Computed values

According to r2SCAN ΔSCF on r2SCAN+rVV10 geometries, a Si atom (in ClHSi; bonded to H and Cl, and to N of the surface) of the adsorbed product of the step N-SiH2Cl* + H → N-SiHCl* + H2 (earlier: SiH2Cl2 binds at N-H and loses Cl as HCl) on β-Si₃N₄(0001) surface with 6.0 NH₂ and 6.0 NH groups per nm² (θ = 0.67 nm⁻²) (remark: its lab check passed, but had no case like this; the product may have lower forms; less sure, as electrons probably drifted into a level that the hole pulls down) has a core-level Si 2p3/2 binding energy (from the vacuum level of the adsorbate-free surface, calibrated to one measured line) of 105.46 eV, a core-level Si 2p3/2 binding-energy shift (relative to the substrate's own line) of 0.79 eV and a final-state (screening) part of the Si 2p3/2 shift (relative to the substrate's own line) of -0.02 eV.
At the ωB97M-V/SMD//B3LYP-D4 with no outer waters level, the aqueous conversion of [CdF(H2O)5]⁺ (octahedral, singlet) to [CdF(H2O)6]⁺ (pentagonal bipyramidal, singlet) (water in the balanced reaction taken as liquid) (remark: not checked against measurements) shows a standard Gibbs energy change at 25 °C of 19.5 kJ/mol.
According to r2SCAN, Cl impurity at the Σ7 (321)[1̄11] symmetric tilt grain boundary of face-centered cubic Rh (solute replacing Rh at 1.5 Å from the GB plane, coverage of 1 atom per 0.81 nm²) (remark: this method missed its lab check) has a segregation energy from a substitutional site in bulk Rh (negative if bound) of -0.87 eV.
According to ωB97M-V//ωB97X-D3(BJ), the NbO(NH₂)⁻ + NH₂ channel of dissociative attachment to NbO(NH₂)₂ in the gas phase (remark: not checked against measurements; a ground state's spin is unsure) has a thermochemical threshold energy at 0 K of 3.55 eV.
According to r2SCAN ΔSCF, an In atom (neighbours O at 2.08, 2.10, 2.20, 2.21, 2.26 and 2.38 Å; nearest metal Zn at 3.11 Å; 2.81 Å from the defect) at interstitial H (charge +1; as a hydroxyl; nearest metals Ga at 2.4 Å, In at 2.6 Å, In at 2.6 Å, Zn at 2.7 Å and In at 2.8 Å) in amorphous InGaZnO_x (In/Ga/Zn molar ratio 3/1/2) (remark: not checked against measurements; a learned potential made the glass; without the cell's charged background, about 0.2 eV higher per unit of positive charge) has a core-level In 3d binding-energy shift (relative to its element's mean in the defect-free film) of 0.13 eV.
According to HSE06, Ca and Ti co-doped wurtzite AlN (4.17% and 4.17% of cation sites, respectively) (fully relaxed, single Al₄₄Ca₂Ti₂N₄₈ SQS) has a static permittivity perpendicular to c (at fixed strain) of 8.24 and a static permittivity along c (at fixed strain) of 10.02.
At the ωB97M-V without VV10//ωB97X-D3(BJ) level, gaseous WCl4(NH2) (name: amidotetrachlorotungsten) shows a dipole moment of 2.30 D.
At the r2SCAN on HSE06 geometries level, zirconium-site iron in monoclinic zirconium dioxide (space group No. 14) (charge +2, spin 3, about C1 symmetry, nucleus: Fe with 6 O at 1.80 to 2.21 Å, part of the defect and with the most spin) (remark: transition-metal guests' couplings missed their lab check; the orbital term is left out, and may be large) shows an isotropic ⁵⁷Fe hyperfine coupling a of -6.79 MHz and an axial ⁵⁷Fe hyperfine coupling b (A∥ = a + 2b) of 2.34 MHz.